DFT results

## glassy InGaZnO4, O vacancy (charge +1; the missing O was bonded to 2 In and 2 Ga; nearest metals In at 2.0 Å, Ga at 2.1 Å, Ga at 2.3 Å, In at 2.6 Å and Zn at 2.9 Å)
LAK on r2SCAN geometries results
remark: not checked against measurements; a learned potential made the glass; it may ionize in a larger cell; this form is never the stable one in HSE06
standard deviation σ of the entire In, Ga and H hyperfine pattern in ESR: 182.4 mT
standard deviation of the full EPR spectrum due to In, Ga and H hyperfine splittings excluding the largest-contributing nucleus: 22.8 mT
normalized participation ratio of the spin density (~170-atom cell): 0.071

## amorphous indium-zinc oxide (1:1 In:Zn), In atom (neighbours O at 2.02, 2.12, 2.13, 2.17 and 2.23 Å; nearest metal In at 3.22 Å; 2.8 Å from the defect) at interstitial H (charge +1; as a hydroxyl; nearest metals In at 2.6 Å, In at 2.6 Å, In at 2.7 Å, In at 2.8 Å and In at 2.8 Å)
LAK on r2SCAN geometries results
remark: such values missed their lab check, which had only other elements; a learned potential made the glass; includes a lasting rearrangement of the glass
¹¹⁵In quadrupolar coupling constant C_Q: -196 MHz
EFG tensor asymmetry: 0.21

## cubic diamond (carbon), substitutional Cu atom (Cu(C)), charge +1, spin 1, about C3v symmetry, nucleus: C with 4 C at 1.53 to 1.55 Å, 3.86 Å from the atom with the most spin, mean of 3 alike
PBEsol on HSE06 geometries results
isotropic ¹³C hyperfine coupling constant: 8.23 MHz
dipolar part of the ¹³C hyperfine interaction, (A∥ − A_iso)/2: 1.81 MHz
∫(ρ↑ − ρ↓) dV over the atom's Voronoi cell: 0.025 electrons

## In-Ga-Zn oxide (amorphous, 3:2:1 metal atomic ratio), In atom (neighbours O at 2.07, 2.09, 2.12 and 2.40 Å; nearest metal Ga at 2.92 Å; 2.31 Å from the defect) with the most spin in its sphere at an O vacancy holding one H (charge 0; as H on metal; the missing O was bonded to 3 In; nearest metals In at 2.0 Å, In at 2.3 Å, In at 2.5 Å, In at 3.0 Å and In at 3.5 Å)
HSE06 on r2SCAN geometries results
remark: a learned potential made the glass; it may ionize in a larger cell; this form is never the stable one in HSE06
site-projected s spin magnetisation (PAW sphere): 0.092 electrons
p-orbital spin population in the atom's PAW sphere: 0.054 electrons
d-orbital spin population in the atom's PAW sphere: 0.011 electrons

## Zr(CH3)2 adsorbed on Si-terminated ZrSi2(021) (axes c < a < b)
r2SCAN+rVV10//rev-vdW-DF2 results
remark: the same calculation in rev-vdW-DF2 missed its lab check
ΔE_f (vs. Zr(s), CH4(g), H2(g)): -0.11 eV

## aqueous [In(C3H4N2)2(H2O)4]³⁺ ion, octahedral, singlet, ligand bound by 2 ring N, protonated at ring N ×2; ligand, in any protonation state: pyrazole
ωB97M-V/SMD//B3LYP-D4 with no outer waters results
In–N(ring) Wiberg bond index: 0.43
smallest Wiberg bond order among the In–OH2 bonds: 0.29
max. WBI(In–OH2): 0.31

## gaseous CrCl4, name: chromium tetrachloride
ωB97M-V//ωB97X-D3(BJ) results
remark: not checked against measurements
VEA: 3.54 eV
anion vertical electron detachment energy (VEDE): 4.96 eV

## substitutional Sn at a site 2.5 Å below the Mo(111) surface
rev-vdW-DF2 results
height of the tin atom over the uppermost atoms of the pristine surface: -2.46 Å
displacement Δr of Sn from its nominal lattice site: 0.01 Å
distance between Sn and the closest Mo atom: 2.69 Å
Bader effective charge of Sn: -0.06 e
maximum displacement of the host atoms: 0.22 Å

## acac adsorbed on Co/Si-terminated CoSi(100) precovered with 15.4 Si per nm², 1.56 nm² cell, acac: acetylacetonate
optB88-vdW//rev-vdW-DF2 results
remark: the same calculation in rev-vdW-DF2 missed its lab check on clean surfaces; the surface itself rearranges; an adsorbed state may be short-lived; the layer is metastable; the clean surface's cell may differ in width
adsorption energy relative to that on the clean surface (positive = destabilized): -0.08 eV

## amorphous Al2O3 film surface with an areal OH density of 7.2/nm², reaction O-H* + Ru(EtCp)2 → O-Ru(EtCp)* + EtCpH (Ru(EtCp)2 = bis(ethylcyclopentadienyl)ruthenium) at a full inhibitor layer of butylphosphonic acid (bound by BuPO3H2 + OH* → PC4H10O3* + H2O; 5.4 per nm²), 1.11 nm² cell
r2SCAN+rVV10 results
remark: not checked against measurements; from a constrained structure, not a true saddle; one patch of a glass that a learned potential made; the reference layer relaxed to a lower form; the slab has a lower form
apparent barrier (transition state vs. separated reactants): 11.57 eV
activation barrier relative to the adsorbed state: 12.30 eV
change in transition-state energy on inhibition, inhibited minus uninhibited, most favourable site on each surface: 10.70 eV

## SeBr2⁻ formation by electron attachment to gas-phase SeBr3 with loss of a neutral bromine atom
PBE0-D3(BJ)//ωB97X-D3(BJ) results
remark: not checked against measurements
thermochemical onset at 0 K: -1.61 eV

## Cu_6/Si(100)-(2×1) with each dimer capped by one NH2 and one H, all NH2 groups lying along one side of the row, lowest heaped or upright form
r2SCAN+rVV10 results
remark: an atom lies within the surface
minimum Cu-Cu interatomic distance in the cluster: 2.32 Å
shortest bond length to surface H: 1.69 Å
Bader charge transfer from the cluster to the support (positive when the cluster loses electrons): -0.01 e
cluster net spin magnetic moment from Hirshfeld analysis: 0.0 Bohr magnetons
metal–support adhesion energy of the whole cluster, with the free cluster held in its adsorbed shape (positive if bound): 6.96 eV

## Mo_Co in CoSi2(111) (Si-terminated, site depth 0.7 Å)
rev-vdW-DF2 results
remark: this method missed its lab check on pure metals; the thin clean slab is slightly more stable with its upper planes slid; reference state: a whole plane shifted sideways, so it may depend on the slab's size
solute segregation energy (zero at the corresponding site 3.8 Å deep, negative where this site is more stable): -0.71 eV

## α-cristobalite SiO2(101) surface with 4.9 single silanols/nm², etch step (*O)3SiCl + H2O(g) → (*O)3Si(OH) + HCl(g) (H2O replacing Cl), 1.63 nm² cell
transition-state theory on HSE06-D3(BJ)//r2SCAN+rVV10 with a ωB97M-V cluster correction results
remark: r2SCAN+rVV10 missed its lab check on barriers; a higher saddle may lie on the way
decadic logarithm of the barrier-crossing frequency per vacant site in s⁻¹ from the gas at 1 Torr and 250 °C: -2.5
decadic logarithm of the barrier-crossing frequency per vacant site in s⁻¹ from the gas at 1 Torr and 600 °C: -0.8
base-10 logarithm of the first-order rate constant in s⁻¹ for reaction of the adsorbed reactant at 25 °C: -6.1
base-10 logarithm of the first-order rate constant in s⁻¹ for reaction of the adsorbed reactant at 250 °C: 1.7
base-10 logarithm of the first-order rate constant in s⁻¹ for reaction of the adsorbed reactant at 600 °C: 5.8

## amorphous In-Ga-Zn oxide (In:Ga:Zn = 5:1:6), O vacancy holding one H (charge 0; as H on metal; the missing O was bonded to 2 In and 2 Zn; nearest metals In at 2.0 Å, Zn at 2.0 Å, In at 2.2 Å, Zn at 2.7 Å and Ga at 3.6 Å)
LAK on r2SCAN geometries results
remark: not checked against measurements; a learned potential made the glass; this form is never the stable one in HSE06
standard deviation σ of the entire In, Ga and H hyperfine pattern in ESR: 504.7 mT
standard deviation of the full EPR spectrum due to In, Ga and H hyperfine splittings excluding the largest-contributing nucleus: 14.9 mT
normalized participation ratio of the spin density (~160-atom cell): 0.030

## c-indium(III) oxide, Zn–H complex (Zn(In)–H(i)), charge 0, C1 symmetry, local vibrational mode: the highest of 3, mainly a stretch of O-H
HSE06 at r2SCAN's lattice results
remark: rough, as the stretch pulls hard on its neighbours
mode frequency (harmonic): 3003 cm^-1

## the gas-phase dissociative electron attachment e⁻ + YCl2I → YClI⁻ + Cl
CCSD(T)//ωB97X-D3(BJ) results
remark: not checked against measurements
thermochemical onset at 0 K: 3.57 eV

## unsupported w-AlN(10-10) film (P6_3mc, 6 cation layers), at +2% biaxial strain, bare
r2SCAN+rVV10 results
remark: not checked against measurements
ratio of mid-film to bulk polar displacement along the bulk polar direction: 102 %
mid-film cation–anion polar displacement (in-plane magnitude): 0.624 Å
magnitude of the out-of-plane cation–anion polar displacement at the film center: 0.000 Å

## gas-phase negative ion formation via e⁻ + HfF2(OH) → HfF(OH) + F⁻
PBE0-D3(BJ)//ωB97X-D3(BJ) results
remark: not checked against measurements
thermochemical onset at 0 K: 3.45 eV

## gaseous Ru(acac)(CO)⁺, singlet, cation of: (acetylacetonato)(carbonyl)ruthenium
B2GP-PLYP-D3(BJ)//ωB97X-D3(BJ) results
singlet–triplet electronic energy gap (E_T − E_S): 0.21 eV

## CH3C(CH2)CH3* dissociation to CH3C(CH2)CH2* + H* over the Ru/Si-terminated CsCl-type RuSi(110) slab
harmonic transition-state theory on rev-vdW-DF2 results
remark: this method missed its lab check on barriers
log10(k_f/s⁻¹) at 200 °C: 4.8
log10(k_f/s⁻¹) at 300 °C: 6.1
log10(k_f/s⁻¹) at 400 °C: 7.0
300 °C reverse rate constant per site at unit coverages, log10(k/s⁻¹): 6.2
log10 of the reactive sticking probability at 300 °C: -4.3

## one H atom on free-standing monolayer h-BN with a divacancy, where it lands
rev-vdW-DF2 on r2SCAN+rVV10 geometries results
total magnetic moment μ_tot (spin contribution): 1 Bohr magnetons

## tetragonal Au1 Ba1 Sn3 (space group I4mm, No. 107), r2SCAN structure
DFT-PBEsol results
⟨v_F⟩: 9.45 ×10⁵ m/s

## Al(CH3)(ads) on RhAl(110), mixed Al–Rh termination, 1.01 nm² cell
rev-vdW-DF2 results
remark: not checked against measurements; at best metastable in rev-vdW-DF2; a forced packing, past saturation
average formation energy per adsorbed species at 10.9 per square nanometre, referred to solid aluminum and the gases CH4 and H2: 0.07 eV
average formation energy per adsorbed species at 11.9 per square nanometre, referred to solid aluminum and the gases CH4 and H2: 0.41 eV

## aqueous cleavage of the Ge-H bond of GeH(GeH3)2-H (a cluster model of germanium) by water (helped by H3PO4), 3 further explicit waters, etchant at 1 mol/L, direct path with no adduct
PBE0-D3(BJ)/SMD//B3LYP-D4 results
remark: this method missed its lab check; the change with temperature is unreliable; ωB97M-V's barriers for Ge and SiGe are far above those from measured etch rates
log10 of the per-bond transition state theory rate in s⁻¹ at 80 °C in 1 M etchant: -11.1
log10 of the per-bond transition state theory rate in s⁻¹ at 160 °C in 1 M etchant: -8.5

## one Re atom on free-standing monolayer h-BN with a single B vacancy whose 3 rim atoms are replaced by O, where it lands
r2SCAN+rVV10 results
Q_B(Re): 0.05 e
site-projected moment of Re (Hirshfeld scheme): 4.91 Bohr magnetons
net spin magnetization: 5 Bohr magnetons
shortest Re–O distance d_min: 3.04 Å

## Cs (single atom) / free-standing pristine hexagonal SiO2 bilayer
rev-vdW-DF2 on r2SCAN+rVV10 geometries results
remark: the same calculation in r2SCAN+rVV10 missed its lab check
E_b at the lowest-energy site, relative to the free atom (positive = bound): 0.85 eV
relative energy of the permeation transition state (reference: isolated atom): 2.08 eV

## dissociation of adsorbed Ta(CH3)2Cl2 into adsorbed Ta(CH3)Cl2 and CH3 on the Si-terminated TaSi2(10-12) surface
RPBE//rev-vdW-DF2 results
remark: this method puts whole depositions too far uphill; the surface itself rearranges
Δ_rE for separately adsorbed species: -1.30 eV

## gas-phase dissociation triaz → CH3CHNNNCH(CH3)2 + CH3, parent molecule: the neutral radical of the 1,3-diisopropyltriazenido ligand
r2SCAN-D4//ωB97X-D3(BJ) results
remark: not checked against measurements
BDE(0 K): 1.34 eV

## tetragonal (P42/nmc) HfO2 with Nd on 6.25% of the cation sites and compensating vacancies on 1.56% of the O sites, stress-free, one quasi-random Hf30Nd2O63 cell
HSE06 on r2SCAN+rVV10 geometries results
remark: the same calculation in r2SCAN+rVV10 missed its lab check; the tetragonal cell is distorted, and is tetragonal only on average
total energy difference with respect to the polar Pca2_1 polymorph: 27.3 meV per formula unit

## S at the Rh(111)/TiN(111) coincidence interface with N-terminated TiN, one solute atom per 1.00 nm², matched at 16:13 surface cells, rotated by 13.9°, TiN strained by -0.4% and -0.4%
DFT-PBEsol results
remark: the same calculation in r2SCAN missed its lab check; an idealized interface, with no sites tried inside the TiN
Rice-Wang ΔW_sep per solute, solute retained on the cleaved TiN surface (< 0 embrittling): -0.30 eV

## bare (110) face of tungsten, Mo(CO)6 adsorbed on a full inhibitor layer of 1,2,4-triazole (bound by triazole → C2H3N3*; 2.7 per nm²), 1.48 nm² cell
optB88-vdW//r2SCAN+rVV10 results
remark: not checked against measurements
adsorption energy for molecular (undissociated) adsorption, negative if favourable: -0.85 eV